Na$_{2}$O$_{2}$ (P-62m, no. 189) by HSE06 -> computed direct gap E$_{g}$^dir 4.46 eV
Ba9MnSn8Ge9 (R3m) by r2SCAN -> V/N 31.8 Å3/atom
Sc$_{2}$Ca$_{2}$O$_{5}$ (R-3m, no. 166) by r2SCAN+rVV10 -> rigidity modulus 53 GPa, Young modulus 136 GPa
Y17Zr20N40 (R3m) by r2SCAN -> calculated density 6.19 g/cc, atomisation energy per atom 6.78 eV per atom, D(E$_{F}$) 0.148 per eV per atom
Nb$_{3}$Sr$_{2}$TlO$_{10}$ (P4/mmm, no. 123) by r2SCANh -> V/N 14.6 Å3/atom
CaSn2Se5 (Cmcm) by r2SCAN+rVV10 -> formation energy from the elements -0.82 eV per atom
ZnPSe$_{2}$S (C2/m, no. 12) by HSE06 -> formation energy from the elements -0.43 eV per atom
ZrSi$_{3}$S$_{8}$ (P2$_{1}$/c, no. 14) by r2SCAN+rVV10 -> rigidity modulus 14 GPa, Young modulus 35 GPa
HfRb$_{2}$GeO$_{5}$ (Cmcm, no. 63) by r2SCAN -> formation energy from the elements -2.54 eV per atom
AlLi$_{4}$B$_{8}$ (I4/mmm, no. 139) by r2SCAN -> net magnetization 0.00 μ_B/atom
Al2Te2Se (Cmc21) by optB88-vdW -> computed direct gap E$_{g}$^dir 1.59 eV, bandgap calculated with spin–orbit coupling (SOC) 1.50 eV
Ag$_{2}$SrSiS$_{4}$ (I222, no. 23) by DD-RSH-CAM with spin-orbit coupling -> computed smallest vertical gap relative to the band gap E$_{g}$, both from DD-RSH-CAM 0.41 eV
Ge5O(AsO4)6 (R-3) by r2SCAN -> computed direct gap E$_{g}$^dir 3.59 eV
CuNi$_{2}$Si (P4/mmm, no. 123), (110) slab, NSP calculation by r2SCAN -> work function Φ 4.76 eV
ZnSe$_{2}$O$_{5}$ (Pbcn, no. 60), (001) slab by r2SCAN+rVV10 -> E$_{surf}$ 0.42 J/m^2
Mn$_{8}$Ca$_{7}$Si$_{17}$O$_{48}$ (P1, no. 1), neutral Si vacancy, Si-rich chemical potentials by r2SCAN+U -> formation energy E$_{f}$ 1.66 eV
ZnCu$_{2}$SiSe$_{4}$ (I-4, no. 82) by PBEsol -> formation energy from the elements -0.39 eV per atom
W$_{2}$Ag$_{2}$O$_{7}$ (Fd-3m, no. 227) by r2SCAN+U -> relative mass loss Δm/m$_{0}$ for the first O$_{2}$ release step 2.3 %
BaThCuZnSi2 (P3m1) by r2SCAN (remark: the magnetic order is undecided) -> net magnetization 0.05 μ_B/atom
Mg$_{5}$O$_{5}$HF (P-3m1, no. 164) by r2SCAN+rVV10 -> formation energy from the elements -2.89 eV per atom
V$_{3}$Sc$_{2}$O$_{8}$ (P-1, no. 2) by r2SCAN+U -> maximum magnetic moment on an individual atom 1.48 μB, saturation magnetization 0.00 T, ferromagnetic stabilization energy relative to the lowest competing magnetic order -15 meV per magnetic atom
W$_{4}$Nb$_{4}$Ta$_{14}$CsAs$_{4}$ (P4/mmm, no. 123) by r2SCAN -> formation energy from the elements -0.27 eV per atom
Ca2LaAgAsBr5 (P-3m1) by HSE06 -> computed VBM–CBM gap 2.08 eV
GaTlSe$_{2}$ (P-4m2, no. 115) by HSE06 -> computed direct gap E$_{g}$^dir 0.72 eV